First-principles data

Crystal & System & Functional & Remark & Adlayer thickness from the outermost atom of the uncoated surface to that of the adsorbates, disregarding hydrogen [Å] \\
\hline
clean Al(111) & ordered monolayer of the phosphonic acid C4H11O3P (R-PO(OH)2 → RPO3* + H2, R = butyl), 4.84 molecules per square nanometre, with 1 in the computational cell & rev-vdW-DF2 & this kind of calculation missed its lab check; the molecules pull a cation off the surface, and may etch it & 8.1 \\
bare AlN(10-10) & ordered monolayer of the thiol C12H10S (R-SH → RS* + H*, R = biphenyl-4-yl, H* on a surface anion), 4.32 molecules per nm², 2 per cell & rev-vdW-DF2 & this kind of calculation missed its lab check & 9.5 \\
Al2O3(1-102) (α phase, clean surface) & ordered monolayer of the amine C10H6F17N (R-NH2 → RNH2*, R = 1H,1H,2H,2H-perfluorodecyl), 2.74 molecules per square nanometre, with 2 in the computational cell & rev-vdW-DF2 & this kind of calculation missed its lab check & 11.0 \\